We ran r²SCAN on Sr2Ge5S12 in P1 and found that its atomic volume is 26 Å3/atom.

When CuMn3Se4 in I-42m is calculated with r²SCAN+rVV10, the atomic volume is 23 Å3/atom.

When Li₂NdSi₂ (lithium neodymium silicide) in P4/mmm is calculated with PBE, the crystal density is 3.65 g/cm^3, the formation energy with respect to competing phases is 97 meV atom⁻¹ and the density of states at the Fermi energy is 0.50 per eV per atom.

We ran PBE on LuNa₂IO₆ in P2₁/c and found that its atomic volume is 13 Å3/atom.

When Ag₃F₈ (silver fluoride) in P-1 is calculated with r²SCAN, the calculated minimum direct band gap is 0.71 eV.

We ran HSE06 on YLiSiO₄ in Cc and found that its calculated band gap Eg is 7.0 eV.

We ran r²SCAN on FeCoSi₂ (iron cobalt silicide) in P2₁ and found that its crystal density is 6.63 g/cm^3, its formation energy with respect to competing phases is -12 meV atom⁻¹, its E_coh is 5.08 eV per atom and its density of states at the Fermi energy is 0.14 per eV per atom.

When potassium dicyanamide in P1 is calculated with r²SCAN, the crystal density is 2.17 g/cm^3, the formation energy with respect to competing phases is 13 meV atom⁻¹ and the E_coh is 5.32 eV per atom.

We ran HSEsol on InIBr₂ in C2/m and found that its heat of formation is -0.8 eV per atom.

We ran r²SCAN+D3 on KSb (potassium antimonide) in P2₁/c and found that its total magnetic moment per atom is 0.0 Bohr magnetons per atom.

We ran r²SCAN+U on InCrO₂ (indium chromium oxide) in R-3m and found that its max. atomic moment is 2.44 Bohr magnetons, its μ0M is 0.00 T, its Fermi-level spin polarization magnitude is 0.0 % and its energetic preference for ferromagnetism over the lowest-lying alternative ordering is -7 meV per magnetic atom.

When LiMgP (lithium magnesium phosphide) in P-43m is calculated with r²SCANh, the heat of formation is -0.9 eV per atom.

When anti-K2NiF4-type Ca₄Sb₂O is calculated with diffusion Monte Carlo on cohesion (with LDA's fixed nodes, against r²SCAN+rVV10), the DMC correction to E_coh is -0.38 eV per atom.

When RhPtIn intermetallic in Pnma is calculated with PBE, the atomic volume is 17 Å3/atom.

When ScNi₄B₂ (scandium nickel boride) in Cmmm is calculated with r²SCAN, the total magnetic moment per atom is 0.0 Bohr magnetons per atom.

When Cs₂CdPdCl₆ (cesium cadmium palladium chloride) in Fm-3m is calculated with r²SCAN+rVV10, the heat of formation is -1.6 eV per atom.